DFT results

With HSE06, we obtain for Nb(V) (site 1 of 2) in V5RuGa2 (P-4m2) (1 in 20) a substitution energy of 0.31 eV.
With MACE-MPA-0 (machine-learned potential), we obtain for Rh(Co) in Mn2CoGe (F-43m) (1 in 8) a substitution energy of -0.12 eV.
With r2SCAN, we obtain for Te substituting for As in K4BeAs2 (R-3m) (1 in 8) a substitution energy of 0.15 eV.
With PBEsol, we obtain for Al(Ga) in Ga4NPAs2 (I-42m) (1 in 16) a substitution energy of -0.62 eV.
With r2SCAN, we obtain for As(C) in H3Sn2PCO3Cl2 (P-1) (1 in 4) (remark: doubtful: it includes the strain energy of another functional's geometry) a substitution energy of 3.43 eV.
Calculations on In substituting for Pd in CaPdSi (P21/c) (1 in 8) with BEEF-vdW (remark: doubtful: it includes the strain energy of another functional's geometry) yield a substitution energy of 1.63 eV.
With r2SCAN+D3(BJ)-ATM, we obtain for Sc(Sr) (site 1 of 2) in alpha-strontium metasilicate (C2/c) (1 in 6) (remark: doubtful: it includes the strain energy of another functional's geometry) a substitution energy of 2.29 eV.
With PBEsol, we obtain for Y substituting for Sc (next to 4 As and 2 Se) in Sc5As2Se2 (Cmce) (1 in 20) a substitution energy of 0.49 eV.
Calculations on Ge(Al) in SrAl2Te4 (Cccm) (1 in 8) with r2SCAN+D3(BJ)-ATM (remark: doubtful: it includes the strain energy of another functional's geometry) yield a substitution energy of 1.77 eV.
Calculations on Y(Ag) in L12 Pt3Ag (Pm-3m) (1 in 8) with PBEsol yield a substitution energy of -3.71 eV.
Calculations on Pb substituting for Sn in TiCoSn (Pnma) (1 in 8) with HSE06 (remark: doubtful: it includes the strain energy of another functional's geometry) yield a substitution energy of 0.85 eV.
Calculations on Zr(Nb) in Ti4NbAl11 (P4mm) (1 in 4) with PBEsol yield a substitution energy of -0.03 eV.
Calculations on Ag substituting for Si in Nb3Si2 (P4/mbm) (1 in 12) with HSE06 yield a substitution energy of 2.44 eV.
Calculations on Se(Pb) in pyrite-type plumbic oxide (1 in 8) with r2SCAN (remark: doubtful) yield a substitution energy of 2.14 eV.
With r2SCAN+SOC, we obtain for P(Te) (next to 1 Cd and 3 Zn) in CdZnSeTe (Pm) (1 in 8) (remark: doubtful: it includes the strain energy of another functional's geometry) a substitution energy of 1.43 eV.
With LDA, we obtain for Cd substituting for Mg in Mg3La4 (Cmmm) (1 in 12) (remark: doubtful: it includes the strain energy of another functional's geometry) a substitution energy of -0.50 eV.
With PBEsol, we obtain for As(Sn) in kesterite-type copper zinc tin selenide (1 in 5) a substitution energy of 1.36 eV.
With r2SCAN+rVV10, we obtain for Ge(Si) (site 1 of 3) in Co2MoSi3 (R3m) (1 in 12) a substitution energy of 0.58 eV.
Calculations on Si(B) in In2AlBSb4 (Pmm2) (1 in 4) with HSE06 yield a substitution energy of -0.96 eV.
With HSE06, we obtain for Ta(As) in Ag3AsO4 (trisilver arsenate) (P-43n) (1 in 4) a substitution energy of -4.33 eV.
Calculations on Sb(S) in ScInS2 (P63/mmc) (1 in 16) with HSE06 (remark: doubtful: the cells may differ in a second way, such as a distortion that only some of them made, so their differences needn't come from the stated change) yield a substitution energy of 2.85 eV.
Calculations on Fe substituting for Co in CoC4N6 (Pnnm) (1 in 4) with PET-OMat-S (machine-learned potential) yield a substitution energy of -0.35 eV.
Calculations on Li(V) in D022 vanadium trialuminide (I4/mmm) (1 in 9) with mBEEF yield a substitution energy of 1.37 eV.
With GAM, we obtain for Hg substituting for Al in VNi2Al (Fm-3m) (1 in 8) a substitution energy of 2.53 eV.